DFT results

[PBEsol] PbCdOCl2 (P2_1/c): G_VRH = 12.52 GPa, VRH-averaged elastic modulus E = 32.70 GPa, polycrystalline Poisson's ratio ν (Hill average) = 0.306, v_L (polycrystal) = 2.720 km/s, polycrystalline shear wave velocity = 1.439 km/s
[rVV10] Sb2SSe2 (R3m): G_VRH = 22.94 GPa, VRH-averaged elastic modulus E = 57.72 GPa, elastic tensor component C11 = 87.37 GPa, elastic tensor component C12 = 27.96 GPa, elastic tensor component C13 = 24.72 GPa
[MACE-MPA-0 (machine-learned potential)] ScSbO4 (Cmmm): G_VRH = 84.12 GPa, VRH-averaged elastic modulus E = 214.9 GPa, polycrystalline Poisson's ratio ν (Hill average) = 0.278, v_L (polycrystal) = 7.252 km/s, polycrystalline shear wave velocity = 4.024 km/s, Debye temperature from elastic constants = 578.3 K
[PET-OMat-S (machine-learned potential)] Ti6W3CoNi2 (Cmmm): G_VRH = 53.27 GPa, VRH-averaged elastic modulus E = 144.5 GPa, max. Γ phonon freq. (computed cell) = 297.4 cm^-1, enthalpy of mixing ΔH_mix from the P4/mmm end members Ti2WCo and Ti2WNi = 2.822 meV per atom, polycrystalline Poisson's ratio ν (Hill average) = 0.356, v_L (polycrystal) = 5.009 km/s
[PET-OMat-S+D3(BJ) (machine-learned potential)] 1T-ZrS2: G_VRH = 27.53 GPa, VRH-averaged elastic modulus E = 67.56 GPa, elastic tensor component C11 = 126.8 GPa, elastic tensor component C12 = 28.78 GPa, elastic tensor component C13 = 11.42 GPa, elastic tensor component C33 = 52.85 GPa
[PBEsol] SrPdO3 (Cmcm): G_VRH = 72.07 GPa, VRH-averaged elastic modulus E = 186.3 GPa, max. Γ phonon freq. (computed cell) = 580.8 cm^-1, polycrystalline Poisson's ratio ν (Hill average) = 0.293, v_L (polycrystal) = 6.093 km/s, polycrystalline shear wave velocity = 3.299 km/s
[HSE06] BaSr2Te2S (C2/c): G_VRH = 22.50 GPa, VRH-averaged elastic modulus E = 55.93 GPa, enthalpy of mixing ΔH_mix from the C2/c end members BaSr2S3 and BaSr2Te3 = 43.35 meV per atom, polycrystalline Poisson's ratio ν (Hill average) = 0.243, v_L (polycrystal) = 3.801 km/s, polycrystalline shear wave velocity = 2.214 km/s
[Stillinger-Weber (force field)] Hg2Zn3Se4Te (R3m): G_VRH = 25.18 GPa, VRH-averaged elastic modulus E = 66.74 GPa, elastic tensor component C11 = 106.4 GPa, elastic tensor component C12 = 49.89 GPa, elastic tensor component C13 = 41.51 GPa, elastic tensor component C33 = 95.94 GPa